Calculated properties

Q: What does LAK on r²SCAN geometries give for a Zn atom (bonded to 4 O; 2.66 Å from the defect) at interstitial H (charge -1; as H on metal; nearest metals In at 1.7 Å, Zn at 2.7 Å, In at 2.7 Å, Zn at 3.9 Å and Ga at 3.9 Å) in a-InGaZnO$_4$ at a low density of 5.53 g/cm³ (remark: such values missed their lab check; a learned potential made the glass; usually not the lowest form at this charge; includes a lasting rearrangement of the glass)?
A: The ⁶⁷Zn quadrupolar coupling constant C_Q is 33.5 MHz.